Simulation summary

Formula  Symmetry  Functional  Lowest optical phonon at the zone centre (negative if imaginary) [cm⁻¹]
Co<sub>3</sub>Zn  R-3m  r2SCAN  92.75